| formula | case | functional | remark | vertical excitation energy from the VBM to the defect level, initial charge state +1 [eV] |
|---|---|---|---|---|
| monoclinic hafnium oxide | Cu substituting for Hf, spin-polarized, total moment 2 μB at charge state +1 and 1 μB at charge state 0 | DD-r2SCAN | the same atoms are lower as another defect; the spin is unsure; the host also self-traps holes; such values missed their lab check | 1.95 |